DFT results

Q: What does hybrid DFT (HSE06) give for interstitial Li in rhombohedral Sb2Te3 (R-3m)?
A: The shortest Li–Te bond length, q = +1 is 2.92 Å.